Simulation summary

Compound & Symmetry & System & Functional & 3-atom average of the Te net atomic charge (Bader) at 3.4 Å from the defect center [e] & 3-atom average of the Cd net atomic charge (Bader) at 3.6 Å from the defect center [e] & 4-atom average of the Cd net atomic charge (Bader) at 4.8 Å from the defect center [e] & 3-atom average of the Te net atomic charge (Bader) at 5.7 Å from the defect center [e] & 3-atom average of the Cd net atomic charge (Bader) at 5.8 Å from the defect center [e] \\
\hline
zinc-blende CdTe & F-43m & Br on Te's site next to a vacancy of Cd, charge -1 & r²SCAN & -0.52 & 0.67 & 0.58 & -0.59 & 0.58 \\